Relaxed structures from a DFT study of interstitial O near the interface of SiO2 on the polar faces of GaN

They can include metastable forms and reference structures, such as a clean host or a free molecule. Learned potentials proposed many of the starting structures, and made any amorphous part.

A periodic cell (Ga79H6N75O74Si33, charge +2), relaxed in HSE06:
267
Lattice="11.4786 0 0 -0.4415 11.4701 0 0.483 -0.349 25.1699" pbc="T T T"
N 8.452 7.217 0.509
N 2.294 8.861 0.463
N 4.584 11.123 0.623
N 9.372 4.199 0.728
N 3.212 5.748 0.74
N 0.11 6.493 0.741
N 5.401 8.021 0.707
N 6.237 4.895 0.768
N 10.703 9.574 0.845
N 1.883 0.472 0.873
N 10.302 1.2 0.934
N 7.185 1.935 0.918
N 1.001 3.484 0.875
N 7.711 10.354 0.862
N 4.098 2.735 0.986
Ga 4.064 9.358 1.227
Ga 8.002 5.452 1.266
Ga 1.87 7.077 1.275
Ga 10.242 7.747 1.255
Ga 7.19 8.55 1.327
Ga 1.02 10.1 1.329
Ga 6.749 0.118 1.386
Ga 3.714 0.893 1.355
Ga 8.963 2.447 1.44
Ga 2.755 4.012 1.45
Ga 11.113 4.755 1.372
Ga 4.985 6.217 1.382
Ga 0.556 1.716 1.504
Ga 5.869 3.198 1.532
Ga 9.444 10.895 1.497
N 4.079 9.321 3.241
N 3.672 0.896 3.345
N 11.136 4.735 3.343
N 8.048 5.507 3.274
N 4.972 6.265 3.333
N 1.886 7.054 3.271
N 10.24 7.783 3.259
N 7.178 8.539 3.292
N 1.012 10.072 3.301
N 6.741 0.124 3.355
N 0.574 1.686 3.435
N 8.94 2.447 3.403
N 2.758 3.989 3.394
N 9.407 10.846 3.429
N 5.859 3.2 3.452
Ga 0.108 6.536 3.907
Ga 8.498 7.272 3.944
Ga 5.404 8.056 3.93
Ga 2.338 8.818 3.944
Ga 1.906 0.379 3.957
Ga 10.275 1.172 4.01
Ga 7.177 1.902 4.004
Ga 4.076 2.682 3.998
Ga 0.988 3.484 3.996
Ga 9.363 4.251 3.962
Ga 6.302 5.007 3.98
Ga 3.202 5.786 3.957
Ga 10.731 9.543 3.954
Ga 7.623 10.317 3.969
Ga 4.535 11.081 3.962
N 1.895 0.374 5.918
N 7.163 1.911 5.946
N 0.991 3.464 5.946
N 9.366 4.248 5.927
N 6.291 5.006 5.939
N 3.214 5.774 5.922
N 0.116 6.528 5.899
N 8.502 7.283 5.92
N 5.416 8.046 5.919
N 2.34 8.814 5.924
N 10.738 9.55 5.921
N 7.622 10.319 5.932
N 4.536 11.081 5.936
N 10.275 1.157 5.959
N 4.078 2.688 5.958
Ga 3.647 0.887 6.548
Ga 0.584 1.655 6.53
Ga 8.931 2.444 6.513
Ga 5.858 3.217 6.549
Ga 2.758 3.993 6.528
Ga 11.142 4.745 6.523
Ga 1.881 7.035 6.534
Ga 9.398 10.818 6.533
Ga 6.746 0.124 6.566
Ga 8.04 5.517 6.583
Ga 4.974 6.273 6.581
Ga 10.261 7.789 6.559
Ga 7.177 8.549 6.577
Ga 4.102 9.307 6.582
Ga 1.009 10.079 6.571
N 8.915 2.436 8.438
N 6.755 0.126 8.528
N 3.644 0.891 8.508
N 0.6 1.631 8.483
N 5.856 3.225 8.504
N 2.744 4.001 8.482
N 11.149 4.718 8.492
N 1.884 7.023 8.506
N 10.256 7.791 8.548
N 9.416 10.809 8.487
N 8.02 5.514 8.55
N 4.973 6.26 8.573
N 7.183 8.551 8.553
N 4.109 9.299 8.572
N 1.016 10.085 8.556
Ga 10.261 1.167 8.996
Ga 4.071 2.71 9.037
Ga 7.167 1.934 9.121
Ga 1 3.414 9.086
Ga 9.354 4.204 9.072
Ga 0.118 6.507 9.089
Ga 4.542 11.12 9.13
Ga 1.91 0.389 9.221
Ga 3.2 5.757 9.165
Ga 8.483 7.277 9.206
Ga 5.45 8.023 9.223
Ga 2.319 8.793 9.154
Ga 10.738 9.576 9.182
Ga 7.664 10.338 9.171
Ga 6.271 4.973 9.253
N 10.235 1.194 10.873
N 4.028 2.747 10.928
N 0.982 3.341 11.044
N 9.349 4.183 10.975
N 7.133 1.944 11.066
N 0.108 6.488 11.055
N 2.345 8.77 11.123
N 7.737 10.366 11.122
N 4.529 11.131 11.116
N 3.191 5.747 11.156
N 8.479 7.273 11.221
N 5.465 8.042 11.244
N 10.786 9.552 11.227
N 1.947 0.397 11.279
N 6.245 4.954 11.284
Ga 11.136 4.644 11.52
Ga 4.11 9.329 11.493
Ga 8.923 2.42 11.646
Ga 10.272 7.748 11.597
Ga 6.794 0.159 11.699
Ga 3.763 1.041 11.737
Ga 0.443 1.553 11.687
Ga 5.75 3.109 11.734
Ga 2.713 3.936 11.698
Ga 9.516 10.95 11.689
Ga 8.074 5.418 11.774
Ga 1.857 6.994 11.788
Ga 7.235 8.641 11.92
Ga 1.092 10.057 11.935
Ga 4.936 6.258 11.974
O 10.97 0.398 13.174
O 4.897 2.072 13.19
H 2.7 3.816 13.261
O 11.203 4.488 13.304
O 6.655 -0.095 13.447
O 8.971 2.074 13.422
H 1.62 6.907 13.353
O 8.532 5.083 13.492
O 7.364 9 13.696
O 1.445 9.773 13.673
O 4.804 6.332 13.787
Si 9.989 5.08 14.14
O 10.383 6.746 14.216
Si 9.84 1.008 14.256
Si 7.077 10.431 14.417
O 8.515 11.187 14.713
Si 4.975 2.453 14.799
O 3.124 8.043 14.799
O 6.134 3.609 14.868
Si 2.372 9.478 14.947
O 3.557 10.593 14.963
Si 3.904 6.651 15.092
O 9.634 7.47 15.142
O 3.503 2.983 15.228
O 2.745 5.489 15.228
O 10.572 1.77 15.47
O 10.075 4.463 15.601
O 5.35 1.214 15.742
O 6.119 10.319 15.727
O 0.986 3.484 15.896
Si 2.498 4.044 15.939
O 7.516 5.834 15.858
Si 4.716 11.09 15.995
Si 6.888 4.317 16.133
Si 10.907 3.185 16.192
O 1.541 9.504 16.31
Si 8.564 6.982 16.362
O 4.744 6.776 16.502
O 8.172 8.527 16.705
O 7.952 3.279 16.756
O 10.514 9.852 16.878
O 5.727 4.51 17.241
O 2.84 4.196 17.476
Si 0.505 9.563 17.529
Si 9.037 9.651 17.524
O 4.202 10.798 17.491
O 10.371 3.11 17.723
O 9.197 6.431 17.743
O 8.162 10.997 17.728
Si 5.325 5.971 17.82
Si 8.789 3.152 18.156
O 0.544 8.145 18.326
O 0.937 10.775 18.528
O 6.692 6.508 18.552
Si 2.857 4.885 18.921
O 4.181 5.833 18.948
Si 4.864 -0.227 19.036
O 8.408 1.821 18.957
Si 8.204 6.01 18.978
O 9.398 9.184 19.033
Si 7.995 0.269 19.057
O 8.368 4.404 19.1
O 6.417 0.125 19.173
O 1.543 5.792 19.166
O 4.037 1.141 19.302
Si 1.022 7.261 19.602
O 2.961 3.642 19.918
O 3.992 10.01 20.012
Si 1.209 -0.142 20.052
O 1.68 1.39 20.267
Si 3.156 2.088 20.284
O 2.275 8.007 20.284
O 8.646 6.687 20.363
Si 9.467 10.097 20.378
O 8.161 11.036 20.389
O 10.701 11.131 20.455
O 11.267 7.055 20.651
Si 2.849 9.354 20.961
O 1.656 10.438 21.061
Si 9.806 7.353 21.274
O 9.585 8.944 21.488
O 3.949 2.199 21.685
O 5.353 0.057 22.349
O 3.233 8.939 22.493
Si 4.821 1.487 22.819
O 9.623 6.732 22.787
O 5.727 8.964 23.435
O 4.92 4.494 23.524
O 1.116 7.652 23.546
O 6.023 2.254 23.601
O 11.054 4.604 23.575
O 2.325 5.042 23.588
O 9.769 2.241 23.656
O 8.358 4.431 23.671
O 6.962 6.569 23.669
O 7.782 -0.243 23.844
O 1.115 1.198 23.776
O 4.262 6.924 23.831
O 8.326 8.639 23.827
Si 2.283 8.706 23.8
Ga 5.598 10.704 23.782
Ga 0.765 5.902 23.937
Si 8.521 7.05 23.924
O 1.635 10.203 23.907
O 9.905 10.659 23.867
O 3.696 1.03 23.969
Ga 6.598 4.016 23.97
Ga 10.847 0.901 24.109
Si 9.785 3.781 24.068
Si 3.772 5.394 24.107
Si 5.727 7.562 24.102
Si 2.308 0.281 24.278
Si 8.438 10.166 24.26
H 1.495 3.083 25.023
H 11.133 9.349 25
H 7.639 1.554 25.062
H 4.661 2.408 25.141

A periodic cell (Ga79H6N75O74Si33, charge +1, net moment 1 μB), relaxed in HSE06:
267
Lattice="11.4786 0 0 -0.4415 11.4701 0 0.483 -0.349 25.1699" pbc="T T T"
N 2.308 8.847 0.436
N 8.463 7.207 0.507
N 4.607 11.111 0.63
N 9.388 4.189 0.703
N 3.226 5.731 0.731
N 0.124 6.482 0.728
N 5.41 8.011 0.7
N 6.253 4.884 0.76
N 10.717 9.568 0.832
N 1.894 0.451 0.859
N 10.319 1.194 0.912
N 7.203 1.93 0.914
N 1.015 3.47 0.86
N 7.731 10.357 0.865
N 4.113 2.727 0.988
Ga 4.074 9.348 1.228
Ga 8.02 5.438 1.266
Ga 1.885 7.064 1.268
Ga 10.259 7.739 1.252
Ga 7.202 8.551 1.326
Ga 1.036 10.083 1.323
Ga 6.77 0.119 1.402
Ga 3.725 0.885 1.356
Ga 8.983 2.439 1.437
Ga 11.128 4.743 1.367
Ga 5 6.203 1.38
Ga 0.57 1.704 1.5
Ga 5.885 3.19 1.536
Ga 2.765 3.998 1.452
Ga 9.466 10.896 1.5
N 10.251 7.784 3.244
N 4.091 9.325 3.227
N 3.68 0.899 3.338
N 11.147 4.733 3.325
N 8.061 5.506 3.257
N 4.986 6.265 3.32
N 1.899 7.056 3.253
N 7.19 8.544 3.281
N 1.024 10.076 3.285
N 6.755 0.13 3.358
N 0.585 1.687 3.422
N 8.954 2.449 3.391
N 5.87 3.201 3.448
N 2.766 3.988 3.382
N 9.421 10.855 3.422
Ga 3.215 5.782 3.948
Ga 0.12 6.533 3.898
Ga 8.508 7.27 3.931
Ga 5.415 8.058 3.919
Ga 2.349 8.823 3.93
Ga 10.743 9.548 3.942
Ga 1.912 0.386 3.959
Ga 10.29 1.182 4.019
Ga 7.194 1.912 4.008
Ga 4.084 2.689 4
Ga 0.998 3.484 3.995
Ga 9.375 4.252 3.959
Ga 6.317 5.008 3.977
Ga 7.639 10.323 3.965
Ga 4.545 11.088 3.957
N 1.893 0.395 5.916
N 7.174 1.931 5.946
N 0.993 3.478 5.929
N 9.37 4.26 5.914
N 6.304 5.017 5.927
N 3.225 5.779 5.897
N 0.126 6.536 5.877
N 8.505 7.289 5.899
N 5.425 8.062 5.896
N 2.349 8.841 5.896
N 10.745 9.568 5.898
N 7.635 10.335 5.923
N 4.544 11.103 5.924
N 10.284 1.178 5.968
N 4.076 2.709 5.953
Ga 3.649 0.908 6.54
Ga 8.939 2.468 6.527
Ga 5.858 3.231 6.544
Ga 2.747 4.009 6.543
Ga 11.145 4.747 6.523
Ga 1.902 7.052 6.496
Ga 10.269 7.803 6.525
Ga 9.413 10.834 6.53
Ga 6.757 0.142 6.552
Ga 0.592 1.687 6.552
Ga 8.052 5.522 6.581
Ga 4.982 6.284 6.558
Ga 7.189 8.56 6.556
Ga 4.112 9.325 6.558
Ga 1.012 10.096 6.557
N 1.922 7.065 8.434
N 6.765 0.156 8.512
N 3.639 0.922 8.495
N 0.601 1.69 8.513
N 8.919 2.475 8.459
N 5.842 3.247 8.497
N 2.712 4.03 8.49
N 11.138 4.737 8.475
N 4.983 6.287 8.531
N 10.261 7.813 8.488
N 7.198 8.573 8.526
N 4.126 9.333 8.543
N 1.01 10.113 8.54
N 9.429 10.83 8.484
N 8.028 5.525 8.552
Ga 10.264 1.192 8.994
Ga 4.047 2.749 9.039
Ga 0.153 6.538 8.989
Ga 7.162 1.965 9.111
Ga 9.369 4.239 9.117
Ga 2.33 8.823 9.108
Ga 7.67 10.359 9.146
Ga 4.547 11.157 9.093
Ga 1.901 0.42 9.197
Ga 0.97 3.478 9.171
Ga 6.261 5.002 9.223
Ga 3.209 5.788 9.153
Ga 8.509 7.298 9.179
Ga 5.462 8.041 9.176
Ga 10.738 9.565 9.178
N 10.226 1.212 10.873
N 3.98 2.789 10.927
N 0.213 6.547 10.873
N 7.118 1.979 11.065
N 9.351 4.234 11.061
N 3.215 5.792 11.097
N 2.371 8.851 11.077
N 7.736 10.392 11.099
N 4.534 11.182 11.078
N 0.89 3.456 11.203
N 8.508 7.289 11.162
N 5.481 8.073 11.205
N 10.778 9.517 11.23
N 1.921 0.441 11.259
N 6.204 4.983 11.258
Ga 4.14 9.377 11.42
Ga 8.914 2.44 11.639
Ga 11.094 4.862 11.603
Ga 10.335 7.634 11.649
Ga 9.529 10.942 11.649
Ga 6.794 0.184 11.679
Ga 3.74 1.071 11.688
Ga 0.423 1.604 11.687
Ga 5.712 3.138 11.696
Ga 1.887 7.046 11.723
Ga 2.706 4.013 11.769
Ga 8.014 5.472 11.755
Ga 4.904 6.306 11.916
Ga 7.272 8.641 11.851
Ga 1.074 10.084 11.854
O 10.649 6.068 13.072
O 10.98 0.395 13.162
O 4.861 2.04 13.177
H 2.744 3.968 13.301
O 6.628 -0.18 13.415
O 8.931 2.02 13.403
O 8.182 5.333 13.548
O 7.406 8.934 13.648
O 1.418 9.833 13.637
O 4.665 6.531 13.764
H 2.127 7.537 14.09
Si 9.821 0.963 14.218
Si 9.597 5.608 14.24
Si 7.095 10.36 14.352
O 8.517 11.126 14.661
Si 4.914 2.392 14.78
O 2.684 7.9 14.842
O 5.972 3.645 14.864
Si 2.261 9.606 14.945
O 3.655 10.386 14.945
O 10.119 4.283 14.971
Si 3.854 6.597 15.128
O 3.443 2.831 15.297
O 2.805 5.391 15.315
O 9.585 6.856 15.271
O 10.516 1.7 15.474
O 5.344 1.131 15.688
O 0.92 3.473 15.701
O 6.171 10.242 15.691
Si 2.442 3.925 15.937
Si 10.821 3.219 15.952
O 7.26 5.958 15.971
Si 4.783 11.008 15.969
Si 6.691 4.416 16.108
O 1.484 9.78 16.307
Si 8.454 7.022 16.399
O 4.632 6.941 16.511
O 8.194 8.613 16.615
O 7.814 3.428 16.683
O 10.425 10.095 16.787
O 5.494 4.582 17.195
O 10.247 3.38 17.473
O 2.603 4.013 17.508
Si 8.975 9.773 17.451
Si 0.394 9.889 17.487
O 4.271 10.706 17.465
O 8.05 11.078 17.647
Si 5.158 6.043 17.818
O 8.994 6.535 17.839
Si 8.71 3.295 18.036
O 0.406 8.518 18.325
O 0.813 11.111 18.459
O 0.991 6.109 18.638
O 6.48 6.522 18.646
O 8.395 1.921 18.794
O 3.921 5.875 18.831
Si 2.852 4.662 18.939
Si 7.968 0.384 18.983
Si 8.016 6.056 19.038
O 9.352 9.334 18.968
Si 4.456 11.111 19.03
O 8.238 4.451 19.077
O 6.401 0.171 19.179
O 3.959 0.908 19.348
Si 0.788 7.498 19.505
O 1.447 5.162 19.64
O 3.374 3.483 19.848
O 4.072 9.823 19.954
Si 1.21 -0.052 20.063
O 2.165 7.961 20.19
O 8.643 -0.232 20.317
Si 3.252 1.97 20.337
Si 9.423 10.197 20.349
O 1.699 1.459 20.388
O 8.467 6.723 20.421
O 10.741 11.109 20.538
O 11.094 7.272 20.594
Si 2.848 9.264 20.88
O 1.732 10.432 20.893
Si 9.64 7.448 21.273
O 9.343 9.031 21.448
O 4.027 2.117 21.724
O 5.385 -0.003 22.382
O 3.2 8.841 22.405
O 9.589 6.786 22.767
Si 4.889 1.43 22.87
O 5.693 8.933 23.417
O 4.927 4.45 23.524
O 11.037 4.637 23.537
O 1.11 7.644 23.534
O 6.084 2.219 23.625
O 9.823 2.239 23.616
O 8.368 4.411 23.646
O 2.334 5.019 23.58
O 1.147 1.164 23.747
O 6.961 6.55 23.669
O 7.805 -0.257 23.831
O 4.269 6.889 23.816
Si 2.301 8.676 23.768
O 1.709 10.196 23.843
O 9.926 10.641 23.849
Ga 5.63 10.662 23.825
Ga 0.78 5.891 23.934
Si 8.51 7.047 23.943
O 8.292 8.634 23.856
O 3.738 1.013 24
Si 9.801 3.775 24.048
Ga 6.614 3.998 23.983
Ga 10.875 0.888 24.107
Si 3.783 5.359 24.106
Si 5.725 7.54 24.104
Si 2.342 0.263 24.274
Si 8.461 10.163 24.268
H 1.516 3.07 25.008
H 11.143 9.342 24.988
H 7.644 1.547 25.06
H 4.672 2.406 25.145

A periodic cell (Ga79H6N75O74Si33, charge +2), relaxed in HSE06:
267
Lattice="11.4786 0 0 -0.4415 11.4701 0 0.483 -0.349 25.1699" pbc="T T T"
N 2.321 8.844 0.425
N 8.478 7.203 0.499
N 4.62 11.109 0.624
N 9.402 4.187 0.7
N 3.238 5.731 0.726
N 0.137 6.481 0.725
N 5.424 8.008 0.689
N 6.266 4.884 0.753
N 10.73 9.566 0.827
N 1.907 0.45 0.851
N 10.331 1.192 0.905
N 7.215 1.929 0.906
N 1.028 3.47 0.856
N 7.744 10.355 0.86
N 4.125 2.728 0.983
Ga 10.271 7.738 1.242
Ga 4.086 9.345 1.212
Ga 3.738 0.885 1.342
Ga 8.032 5.436 1.254
Ga 1.898 7.064 1.257
Ga 7.215 8.548 1.31
Ga 1.05 10.082 1.309
Ga 6.783 0.118 1.39
Ga 8.995 2.437 1.427
Ga 2.777 3.999 1.444
Ga 11.139 4.742 1.36
Ga 5.012 6.202 1.369
Ga 0.582 1.703 1.488
Ga 5.897 3.189 1.524
Ga 9.478 10.895 1.49
N 10.263 7.784 3.241
N 4.101 9.325 3.221
N 3.691 0.901 3.33
N 11.158 4.735 3.324
N 8.072 5.506 3.251
N 4.996 6.265 3.315
N 1.91 7.057 3.252
N 7.202 8.544 3.271
N 1.036 10.076 3.279
N 6.767 0.132 3.35
N 0.595 1.688 3.414
N 8.965 2.45 3.386
N 5.881 3.201 3.441
N 2.777 3.99 3.38
N 9.433 10.857 3.417
Ga 1.923 0.388 3.942
Ga 9.385 4.252 3.948
Ga 3.226 5.784 3.938
Ga 0.131 6.534 3.888
Ga 8.518 7.27 3.918
Ga 5.427 8.059 3.9
Ga 2.36 8.824 3.918
Ga 10.753 9.55 3.927
Ga 4.556 11.091 3.939
Ga 10.3 1.183 4.007
Ga 7.205 1.913 3.996
Ga 4.097 2.69 3.986
Ga 1.008 3.483 3.983
Ga 6.33 5.007 3.962
Ga 7.65 10.323 3.95
N 1.902 0.401 5.907
N 7.184 1.935 5.94
N 4.088 2.71 5.947
N 1.001 3.478 5.924
N 9.379 4.262 5.91
N 6.315 5.018 5.919
N 3.234 5.782 5.901
N 0.136 6.538 5.883
N 8.513 7.29 5.893
N 5.437 8.065 5.885
N 2.357 8.841 5.899
N 10.753 9.572 5.891
N 7.645 10.338 5.915
N 4.555 11.108 5.914
N 10.294 1.181 5.964
Ga 6.768 0.147 6.536
Ga 3.659 0.91 6.524
Ga 0.6 1.689 6.54
Ga 8.948 2.47 6.517
Ga 5.868 3.234 6.532
Ga 2.756 4.004 6.522
Ga 11.152 4.745 6.508
Ga 5 6.288 6.534
Ga 1.91 7.053 6.488
Ga 10.274 7.808 6.506
Ga 7.2 8.564 6.54
Ga 4.13 9.331 6.53
Ga 1.016 10.105 6.533
Ga 9.42 10.838 6.516
Ga 8.061 5.524 6.57
N 6.775 0.163 8.503
N 3.645 0.923 8.489
N 0.609 1.695 8.513
N 8.928 2.478 8.455
N 5.849 3.254 8.496
N 2.719 4.022 8.479
N 11.143 4.736 8.473
N 5.002 6.293 8.518
N 1.928 7.068 8.462
N 10.263 7.82 8.48
N 7.205 8.579 8.518
N 4.145 9.343 8.525
N 1.011 10.126 8.529
N 9.438 10.834 8.478
N 8.035 5.528 8.551
Ga 10.271 1.195 8.987
Ga 4.058 2.745 9.028
Ga 0.129 6.535 8.953
Ga 2.353 8.866 9.041
Ga 7.171 1.969 9.1
Ga 9.372 4.239 9.111
Ga 3.246 5.764 9.092
Ga 7.678 10.366 9.133
Ga 4.561 11.167 9.077
Ga 1.908 0.429 9.188
Ga 0.977 3.48 9.162
Ga 6.273 5.006 9.217
Ga 8.51 7.303 9.167
Ga 5.473 8.05 9.16
Ga 10.742 9.571 9.165
N 10.235 1.215 10.871
N 3.981 2.796 10.92
N 0.195 6.553 10.871
N 7.121 1.989 11.058
N 9.354 4.24 11.062
N 3.231 5.788 11.083
N 2.385 8.87 11.055
N 7.742 10.398 11.089
N 4.536 11.191 11.064
N 0.897 3.463 11.208
N 8.51 7.291 11.153
N 5.485 8.083 11.193
N 10.785 9.513 11.227
N 1.929 0.436 11.278
N 6.191 5.003 11.279
Ga 1.921 7.073 11.3
Ga 4.164 9.395 11.428
Ga 8.918 2.44 11.635
Ga 11.09 4.853 11.62
Ga 9.53 10.944 11.645
Ga 6.801 0.192 11.671
Ga 3.752 1.077 11.686
Ga 0.427 1.603 11.684
Ga 5.716 3.145 11.692
Ga 10.318 7.648 11.663
Ga 2.71 4.001 11.769
Ga 8.015 5.479 11.755
Ga 7.28 8.65 11.841
Ga 4.904 6.345 11.928
Ga 1.065 10.086 11.863
O 10.673 6.086 13.078
O 10.97 0.364 13.163
O 4.872 2.043 13.162
H 2.781 4.037 13.298
O 8.926 2.002 13.393
O 6.16 11.253 13.393
O 8.2 5.357 13.544
O 7.41 8.918 13.639
O 1.47 9.606 13.59
O 4.44 6.753 13.728
Si 9.808 0.944 14.217
Si 9.612 5.613 14.246
Si 7.075 10.339 14.343
O 8.485 11.122 14.659
Si 4.919 2.386 14.768
O 5.974 3.64 14.871
O 3.625 10.37 14.917
O 10.137 4.273 14.95
Si 2.22 9.614 14.973
Si 3.81 6.616 15.179
O 3.443 2.829 15.262
O 2.783 5.387 15.34
O 9.601 6.845 15.294
O 2.601 7.92 15.348
O 10.517 1.686 15.459
O 5.336 1.113 15.66
O 0.926 3.454 15.697
O 6.134 10.207 15.668
Si 10.825 3.203 15.941
Si 2.446 3.898 15.94
O 7.295 5.895 15.992
H 1.968 7.615 16.019
Si 4.759 10.993 15.951
Si 6.717 4.359 16.137
O 1.361 9.998 16.24
Si 8.463 6.985 16.426
O 4.706 6.836 16.508
O 8.164 8.568 16.638
O 7.841 3.352 16.674
O 10.333 10.137 16.777
O 5.542 4.498 17.249
O 4.237 10.719 17.448
O 10.267 3.361 17.464
O 2.638 3.965 17.507
Si 8.909 9.757 17.468
Si 0.309 9.986 17.469
O 7.932 11.019 17.666
Si 5.192 5.965 17.844
O 9.017 6.508 17.86
Si 8.734 3.246 18.036
O 0.441 8.557 18.21
O 0.985 6.171 18.529
O 0.697 11.168 18.49
O 6.501 6.469 18.669
O 8.44 1.871 18.797
O 3.925 5.837 18.825
Si 2.822 4.654 18.933
Si 7.906 0.368 18.996
O 9.358 9.344 18.973
Si 4.396 11.16 19.012
O 8.257 4.404 19.068
Si 8.04 6.008 19.054
O 6.327 0.261 19.177
O 3.864 0.94 19.304
Si 0.774 7.543 19.427
O 1.39 5.206 19.531
O 3.251 3.504 19.915
O 4.026 9.874 19.939
Si 1.134 -0.04 20.107
O 2.157 7.978 20.117
O 8.112 11.186 20.326
Si 3.197 1.972 20.358
O 8.485 6.674 20.436
Si 9.371 10.193 20.369
O 1.652 1.45 20.463
O 11.083 7.32 20.518
O 10.665 11.133 20.591
Si 2.814 9.272 20.853
O 1.659 10.403 20.88
Si 9.649 7.441 21.261
O 9.306 9.011 21.448
O 4.053 2.101 21.696
O 5.391 -0.009 22.379
O 3.184 8.824 22.365
O 9.623 6.79 22.76
Si 4.905 1.429 22.859
O 5.694 8.93 23.405
O 4.938 4.446 23.521
O 11.054 4.629 23.533
O 1.112 7.644 23.53
O 6.101 2.219 23.61
O 9.826 2.235 23.615
O 8.385 4.42 23.644
O 2.345 5.019 23.574
O 1.156 1.16 23.742
O 6.977 6.547 23.655
Si 2.31 8.671 23.748
O 7.819 -0.263 23.826
O 4.28 6.887 23.806
O 1.739 10.198 23.83
O 9.939 10.633 23.844
Ga 5.644 10.658 23.816
Ga 0.79 5.889 23.929
Si 8.529 7.038 23.931
O 8.301 8.625 23.859
O 3.746 1.028 23.99
Si 9.815 3.772 24.043
Ga 6.628 3.998 23.971
Ga 10.883 0.883 24.097
Si 3.794 5.358 24.097
Si 5.739 7.536 24.09
Si 2.357 0.266 24.265
Si 8.474 10.156 24.262
H 1.528 3.074 25.004
H 11.153 9.34 24.982
H 7.657 1.548 25.052
H 4.68 2.409 25.138
